HSE06 run on SrRuGe3 in P63/mmc, (11-20) surface, 6.1 Å film finished: DOS within ~0.4 eV of EF = 0.266 states/eV per atom
r2SCAN run on iron arsenide (Fe3As) in P63/mmc, (0001)-oriented surface, 4.2 Å thick finished: WF = 4.47 eV
r2SCAN run on Cu3Pd5Sn3 in Cm (remark: doubtful: the cell and its end members may not have kept one structure) finished: mixing enthalpy with respect to C2/m Pd8Sn3 and C2/m Cu8Sn3 = -45.76 meV/atom
HSE06 run on Cd10SSe5Te4 in P1, neutral Se vacancy (V(Se)) (site 5 of 5), supercell of 40 atoms finished: calculated maximum bandgap in the neighbourhood of the Fermi energy = 1.187 eV, calculated HOMO-LUMO energy gap ΔEHL = 1.187 eV
MACE-MPA-0 (machine-learned potential) run on Pt3Pd5 intermetallic in R-3m, Au dopant on a Pd site (Au(Pd)) (site 3 of 3), site fraction 1/20 finished: ΔE_sub = 0.04 eV
LDA run on Pt3Zn2 intermetallic in R-3m, (10-11)-oriented surface, 9.7 Å thick finished: WF = 4.99 eV
AM05 run on Ni2Au3CuSn6 intermetallic in P-31m, (11-20)-oriented surface, 10.7 Å thick (remark: doubtful: it includes the strain energy of another functional's geometry) finished: surface formation energy = 1.04 J/m^2
HSE06 run on cesium potassium chromium bromide (Cs2KCrBr6) in Fm-3m, (110)-oriented surface, 7.9 Å thick finished: calculated E_gap = 3.00 eV
r2SCAN run on GaAl5As3Sb3 in Pm, neutral As vacancy (V(As)) (site 2 of 3), supercell of 24 atoms finished: largest on-site spin moment = 0.111 μB
PBEsol run on chalcopyrite CuInS2 in I-42d, Lu substituting for In, 1 in 8 finished: ΔE_sub = -2.58 eV
MS-B86bl run on Ta2MoCo5 intermetallic in Pmmm finished: V/N = 12.4 Å³ per atom
r2SCAN run on zinc aluminum oxide (ZnAl2O4) in Cmcm finished: calculated E_gap = 4.34 eV
HSE06 run on TiCuSn4 intermetallic in P4/mcc, Zr dopant on a Ti site (Zr(Ti)), site fraction 1/4 finished: DOS within ~0.4 eV of EF = 0.509 states/eV per atom
SevenNet-0 (machine-learned potential) run on AlB2-type ScB2 in P6/mmm, Cl substituting for B, 1 in 16 finished: ΔE_sub = 2.51 eV
PET-OMat-S (machine-learned potential) run on Ba2HfS2Se2 in I4/mmm, (100)-oriented surface, 9.8 Å thick finished: surface formation energy = 0.43 J/m^2
r²SCAN+D3(BJ) run on SnTeS4 in Pmn21, two-dimensional (2D) nanosheet, 3-layer-thick film finished: mean nearest-neighbour distance = 2.594 Å, vertical height h between the lowest and highest atoms = 14.97 Å, average interlayer spacing = 5.964 Å
PBEsol run on ZrSiO4 in I41/amd, B substituting for Si, 1 in 8 finished: ΔE_sub = 3.78 eV
LDA run on FePd3Cu intermetallic in Cmcm (remark: doubtful: it includes the strain energy of another functional's geometry) finished: formation energy from the elements = -0.04 eV/atom
r2SCAN run on Zr4FeAg intermetallic, (110) surface slab, ~9 Å thick, outermost Zr replaced by Ti finished: DOS within ~0.2 eV of EF = 1.022 states/eV per atom
PET-OMat-S (machine-learned potential) run on PdPtAuZn intermetallic in I4/mmm finished: formation energy from the elements = -0.33 eV/atom
r2SCAN run on indium tin selenide (In2SnSe) in I-42d, (110)-oriented surface, 4.5 Å thick finished: mean nearest-neighbour distance = 2.717 Å, distance between the top and bottom atomic planes of the slab = 3.735 Å, shortest interatomic contact = 2.633 Å
GLLB-SC run on BeZn3SeS3 in R3m finished: electron effective mass m* = 0.24 m_0
rVV10 run on SrRhZn, (100) film, about 9 Å thick (on the ordered crystal's own axes), with Cu for the outermost Rh finished: WF = 3.32 eV
HSE06 run on Mg2Hg2ZnCd3S8 in Pm finished: mean separation ⟨d⟩ between zinc and its 4 closest neighbors = 2.397 Å, mean separation ⟨d⟩ between cadmium and its 4 closest neighbors = 2.544 Å